KBaPS4 (space group Pnma) / r²SCAN / G: 9 GPa / Young modulus: 23 GPa
NiCd4In7Sn4As16 (space group I-4) / r2SCAN+rVV10 / G: 26 GPa / Young modulus: 68 GPa
Pt6ZnSb (space group Fm-3m) / PBEsol / G: 66 GPa / Young modulus: 180 GPa
EuGdCuO4 (space group I4mm) / r2SCAN+U+rVV10 / G: 73 GPa / Young modulus: 191 GPa
ordered YMg0.75Zn0.25 (space group P4/mmm) / r2SCAN+rVV10 / G: 29 GPa / Young modulus: 73 GPa
Mn6Co5Ge (space group Cmmm) / r²SCAN / G: 100 GPa / Young modulus: 227 GPa
La2SbO2 (space group I4/mmm) / r²SCAN / G: 32 GPa / Young modulus: 84 GPa
Ga2Si2O7 (space group C2/c) / r²SCAN / G: 72 GPa / Young modulus: 182 GPa
Cd3PCl3 (space group P-3m1) / r2SCAN+rVV10 / G: 13 GPa / Young modulus: 36 GPa
Sc2TiCo5B2 (space group P4/mbm) / r²SCAN / G: 123 GPa / Young modulus: 300 GPa
LaMg2Cu9 (space group P63/mmc) / r²SCAN / G: 44 GPa / Young modulus: 117 GPa
InAsTe2 (space group R-3m) / r2SCAN+rVV10 / G: 26 GPa / Young modulus: 65 GPa